Simulation summary

1. TiN/2.4 nm HfO$_{2}$/0.5 nm SiO$_{2}$ gate stack (cap plane: 1 Al + 2 Zr, O-plane vacancies: 3, contact-plane vacancies: 4, 2nd plane: 3 O): PBEsol rigid separation work of separation 7.19 J/m²